Within PET-OMat-S (machine-learned potential), Pb2SnSTe2 (P3m1) (+1.6% biaxial strain in the (0001) plane) is found to have a frequency of the lowest Γ-point optical mode (negative values denote imaginary frequencies) of -38.93 cm^-1.